DFT results

| Compound | Space group | Theory | D_calc [g/cm^3] | Energy relative to competing phases [meV/atom] | Cohesive energy [eV atom⁻¹] | D(EF) [per eV per atom] |
|---|---|---|---|---|---|---|
| LaRh6Sb4 | P-6m2 | r2SCAN+rVV10 | 10.28 | -11 | 5.25 | 0.52 |